DFT results

binary-encounter-Bethe (BEB) theory on Hartree-Fock orbitals with an ωB97M-V threshold gives gaseous RhCl(PF3)2 (name: chlorobis(trifluorophosphine)rhodium) (remark: not checked against measurements; Hartree-Fock's electronic state may differ from DFT's) a total electron-impact ionization cross section at 10 eV of 0.0903 Å², a total electron-impact ionization cross section at 12 eV of 0.532 Å², a total electron-impact ionization cross section at 15 eV of 1.82 Å², a total electron-impact ionization cross section at 20 eV of 4.23 Å², a total electron-impact ionization cross section at 30 eV of 9.24 Å² and a total electron-impact ionization cross section at 50 eV of 14.7 Å².
binary-encounter-Bethe (BEB) theory on Hartree-Fock orbitals with an ωB97M-V threshold predicts that gaseous Re(OH)4 (name: tetrahydroxorhenium) (remark: not checked against measurements; its ionization threshold is unsure; Hartree-Fock's electronic state may differ from DFT's) has a total electron-impact ionization cross section at 10 eV of 0.105 Å², a total electron-impact ionization cross section at 12 eV of 0.319 Å², a total electron-impact ionization cross section at 15 eV of 0.936 Å², a total electron-impact ionization cross section at 20 eV of 2.99 Å², a total electron-impact ionization cross section at 30 eV of 6.56 Å² and a total electron-impact ionization cross section at 50 eV of 9.92 Å².
binary-encounter-Bethe (BEB) theory on Hartree-Fock orbitals with an ωB97M-V threshold predicts that gaseous Mo(OH)4 (name: tetrahydroxomolybdenum) (remark: not checked against measurements; Hartree-Fock's electronic state may differ from DFT's) has a total electron-impact ionization cross section at 10 eV of 0.125 Å², a total electron-impact ionization cross section at 12 eV of 0.270 Å², a total electron-impact ionization cross section at 15 eV of 0.805 Å², a total electron-impact ionization cross section at 20 eV of 2.80 Å², a total electron-impact ionization cross section at 30 eV of 6.27 Å² and a total electron-impact ionization cross section at 50 eV of 9.57 Å².
binary-encounter-Bethe (BEB) theory on Hartree-Fock orbitals with an ωB97M-V threshold predicts that gaseous PH2(OH) (name: hydroxyphosphine) (remark: not checked against measurements) has a total electron-impact ionization cross section at 10 eV of 0.00215 Å², a total electron-impact ionization cross section at 12 eV of 0.336 Å², a total electron-impact ionization cross section at 15 eV of 0.939 Å², a total electron-impact ionization cross section at 20 eV of 2.13 Å², a total electron-impact ionization cross section at 30 eV of 3.97 Å² and a total electron-impact ionization cross section at 50 eV of 5.47 Å².
binary-encounter-Bethe (BEB) theory on Hartree-Fock orbitals with an ωB97M-V threshold gives gaseous YBr2(NH2) (name: amidodibromoyttrium) (remark: not checked against measurements; Hartree-Fock's electronic state may differ from DFT's) a total electron-impact ionization cross section at 10 eV of 0.0130 Å², a total electron-impact ionization cross section at 12 eV of 0.752 Å², a total electron-impact ionization cross section at 15 eV of 3.40 Å², a total electron-impact ionization cross section at 20 eV of 7.15 Å², a total electron-impact ionization cross section at 30 eV of 11.4 Å² and a total electron-impact ionization cross section at 50 eV of 14.4 Å².
binary-encounter-Bethe (BEB) theory on Hartree-Fock orbitals with an ωB97M-V threshold predicts that gaseous SiCpH3 (name: (cyclopentadienyl)silane) (remark: not checked against measurements) has a total electron-impact ionization cross section at 10 eV of 0.326 Å², a total electron-impact ionization cross section at 12 eV of 0.955 Å², a total electron-impact ionization cross section at 15 eV of 2.44 Å², a total electron-impact ionization cross section at 20 eV of 5.69 Å², a total electron-impact ionization cross section at 30 eV of 10.6 Å² and a total electron-impact ionization cross section at 50 eV of 14.4 Å².
binary-encounter-Bethe (BEB) theory on Hartree-Fock orbitals with an ωB97M-V threshold predicts that gaseous In(OAc) (name: (acetato)indium) (remark: not checked against measurements) has a total electron-impact ionization cross section at 10 eV of 0.193 Å², a total electron-impact ionization cross section at 12 eV of 0.580 Å², a total electron-impact ionization cross section at 15 eV of 1.47 Å², a total electron-impact ionization cross section at 20 eV of 3.44 Å², a total electron-impact ionization cross section at 30 eV of 6.58 Å² and a total electron-impact ionization cross section at 50 eV of 9.68 Å².
binary-encounter-Bethe (BEB) theory on Hartree-Fock orbitals with an ωB97M-V threshold predicts that gaseous GeCl2(OMe) (name: dichloro(methoxo)germanium) (remark: not checked against measurements) has a total electron-impact ionization cross section at 10 eV of 0.0730 Å², a total electron-impact ionization cross section at 12 eV of 0.259 Å², a total electron-impact ionization cross section at 15 eV of 1.36 Å², a total electron-impact ionization cross section at 20 eV of 4.24 Å², a total electron-impact ionization cross section at 30 eV of 8.48 Å² and a total electron-impact ionization cross section at 50 eV of 12.1 Å².